PET-OMAD-S (machine-learned potential) run on tetragonal V2IrRh5 (I4/mmm, no. 139) finished: formation energy = -0.42 eV per atom
r2SCAN+SOC run on CdPbSSe (R3m) finished: formation energy = -0.55 eV per atom